## O4 Ru1 Ta1 (P2$_1$/c, monoclinic), +1.2% [001] uniaxial strain
PBEsol results
total magnetic moment per atom: 0.1 Bohr magnetons per atom